Simulation summary

Compound & Symmetry & System & Method & Remark & Result & lab value \\
\hline
PdCo$_{2}$Mn & P4mm, No. 99 & - & GGA-PBEsol & - & electronic density of states near the Fermi level (within about 0.2 eV) 0.742 states/eV per atom; Fermi velocity averaged over the Fermi surface 3.045 10⁵ m/s; spin polarisation of the electronic states near the Fermi level -47.61 %; largest local magnetic moment (spin contribution) 3.429 Bohr magnetons & - \\
rock-salt vanadium nitride & Fm-3m, No. 225 & - & LAK & - & electronic density of states near the Fermi level (within about 0.2 eV) 0.850 states/eV per atom; Fermi velocity averaged over the Fermi surface 4.283 10⁵ m/s & - \\
isoferroplatinum (Pt$_{3}$Fe) & - & - & GGA-PBEsol & not the ground state & electronic density of states near the Fermi level (within about 0.2 eV) 1.155 states/eV per atom; Fermi velocity averaged over the Fermi surface 3.146 10⁵ m/s; spin polarisation of the electronic states near the Fermi level -38.38 %; largest local magnetic moment (spin contribution) 3.197 Bohr magnetons; Drude ħω_p (rms average over x, y and z) 5.852 eV; product of resistivity and electron mean free path, averaged over directions 7.501 10⁻¹⁶ Ω m² & ordered moment 3.3 μB (Cu3Au type, for Fe, atomically ordered, neutron diffraction) \\
HfSTe & P3m1, No. 156 & - & DFT-LDA & - & electronic density of states near the Fermi level (within about 0.2 eV) 0.243 states/eV per atom; Fermi velocity averaged over the Fermi surface 3.959 10⁵ m/s & - \\
CuSnO$_{2}$ & P4mm, No. 99 & - & PBE+D3(BJ) & - & electronic density of states near the Fermi level (within about 0.2 eV) 0.432 states/eV per atom; Fermi velocity averaged over the Fermi surface 3.308 10⁵ m/s; shear modulus (VRH average) 15.81 GPa; E$_{Hill}$ 41.68 GPa; elastic tensor component C$_{11}$ 140.4 GPa; elastic tensor component C$_{12}$ 86.93 GPa & - \\
CrW$_{4}$N$_{5}$ & I4/m, No. 87 & at 3 GPa & GGA-PBEsol & - & electronic density of states near the Fermi level (within about 0.2 eV) 0.302 states/eV per atom; spin polarisation of the electronic states near the Fermi level 21.38 %; largest local magnetic moment (spin contribution) 2.763 Bohr magnetons & - \\
ZrCu & Cmcm, No. 63 & - & r2SCAN meta-GGA & - & electronic density of states near the Fermi level (within about 0.2 eV) 0.893 states/eV per atom; Fermi velocity averaged over the Fermi surface 2.486 10⁵ m/s; relative energy vs. the Cm polymorph 9.55 meV atom⁻¹ & - \\
Ta$_{4}$CN$_{3}$ & Pm-3m, No. 221 & - & AM05 & - & electronic density of states near the Fermi level (within about 0.2 eV) 0.426 states/eV per atom & - \\
Cd$_{2}$SeTe & P-6m2, No. 187 & - & rSCAN & - & electronic density of states near the Fermi level (within about 0.2 eV) 0.100 states/eV per atom & - \\
A15 AuTi$_{3}$ & - & under biaxial strain of +1.6% in the (001) plane & WC & - & electronic density of states near the Fermi level (within about 0.2 eV) 1.014 states/eV per atom; elastic strain energy 6.446 meV atom⁻¹; mean in-plane stress σ$_{∥}$ (positive = tensile) 4.558 GPa & - \\
Mn$_{2}$Sb$_{2}$Te$_{5}$ & P-3m1, No. 164 & +3% [1-100]/[0001] shear strain & r2SCAN meta-GGA & - & electronic density of states near the Fermi level (within about 0.2 eV) 0.020 states/eV per atom; spin polarisation of the electronic states near the Fermi level 21.99 %; largest local magnetic moment (spin contribution) 4.385 Bohr magnetons & - \\
CrNb$_{4}$N$_{5}$ & R-3m, No. 166 & - & AM05 & - & electronic density of states near the Fermi level (within about 0.2 eV) 0.466 states/eV per atom; spin polarisation of the electronic states near the Fermi level -6.73 %; largest local magnetic moment (spin contribution) 1.853 Bohr magnetons & - \\
AlMo$_{2}$Ru & Fm-3m, No. 225 & - & GGA-PBEsol & - & electronic density of states near the Fermi level (within about 0.2 eV) 1.238 states/eV per atom; Fermi velocity averaged over the Fermi surface 3.421 10⁵ m/s; Drude ħω_p (rms average over x, y and z) 5.538 eV; product of resistivity and electron mean free path, averaged over directions 6.786 10⁻¹⁶ Ω m² & - \\
cubic double perovskite strontium chromium rhenium oxide & - & under biaxial strain of +1.5% in the (111) plane & GGA-PBE & doubtful & electronic density of states near the Fermi level (within about 0.2 eV) 0.261 states/eV per atom; spin polarisation of the electronic states near the Fermi level -99.98 %; largest local magnetic moment (spin contribution) 2.359 Bohr magnetons; elastic strain energy 4.752 meV atom⁻¹; mean in-plane stress σ$_{∥}$ (positive = tensile) 4.355 GPa & - \\
GaBSb$_{2}$ & P3m1, No. 156 & - & GGA-PBEsol & - & electronic density of states near the Fermi level (within about 0.2 eV) 0.122 states/eV per atom; shear modulus (VRH average) 38.99 GPa; E$_{Hill}$ 98.45 GPa; elastic tensor component C$_{11}$ 114.6 GPa; elastic tensor component C$_{12}$ 46.81 GPa; elastic tensor component C$_{13}$ 33.36 GPa & - \\
β-titanium & - & - & rSCAN & - & electronic density of states near the Fermi level (within about 0.2 eV) 2.204 states/eV per atom; Fermi velocity averaged over the Fermi surface 3.048 10⁵ m/s & - \\
Zr6CoAl2 & P-62m & +4.5% uniaxial strain along [11-20], other dimensions held & GGA-PBEsol & - & electronic density of states near the Fermi level (within about 0.2 eV) 1.175 states/eV per atom; elastic strain energy 22.25 meV atom⁻¹; stress along the uniaxial loading direction (positive for tension) 7.698 GPa & - \\
tungsten carbide & P6$_{3}$mc, No. 186 & - & GGA-PBE & - & electronic density of states near the Fermi level (within about 0.2 eV) 0.424 states/eV per atom & - \\
MnTiSr$_{2}$O$_{6}$ & P4/mmm, No. 123 & at 4 GPa & GGA-PBEsol & not the ground state; doubtful & electronic density of states near the Fermi level (within about 0.2 eV) 0.081 states/eV per atom; spin polarisation of the electronic states near the Fermi level 97.50 % & - \\
Ti3Al5 & Pmmm & +1% biaxial strain in the (010) plane & GGA-PBEsol & - & electronic density of states near the Fermi level (within about 0.2 eV) 0.601 states/eV per atom; elastic strain energy 2.218 meV atom⁻¹; mean in-plane stress σ$_{∥}$ (positive = tensile) 2.182 GPa & - \\
ScAgBr$_{4}$ & R-3m, No. 166 & - & PBE+D3(BJ) & - & electronic density of states near the Fermi level (within about 0.2 eV) 0.996 states/eV per atom & - \\
Cd$_{3}$SrO$_{4}$ & Pm-3m, No. 221 & - & GGA-PBEsol & doubtful & electronic density of states near the Fermi level (within about 0.2 eV) 0.032 states/eV per atom & - \\
Al$_{6}$Cu$_{3}$Pt & Pm, No. 6 & +2% axial strain along [001] at fixed cross-section & DFT-LDA & - & electronic density of states near the Fermi level (within about 0.2 eV) 0.274 states/eV per atom & - \\
Zr$_{3}$HfN$_{4}$ & C2/m, No. 12 & +2.4% [010] uniaxial strain & rev-vdW-DF2 & - & electronic density of states near the Fermi level (within about 0.2 eV) 0.317 states/eV per atom & - \\